Formula & Space group & Theory & Energy of formation [eV per atom] \\
\hline
AuBaO2 & C2/m, no. 12 & r2SCAN & -1.63 \\
C12H17ClN2OS & P-1, no. 2 & r2SCAN+rVV10 & -0.20 \\
AgBaMgSb2 & I-4m2, no. 119 & r2SCAN+rVV10 & -0.70 \\
CaCuLaSe2Te & Cmcm, no. 63 & r2SCAN+rVV10 & -1.63 \\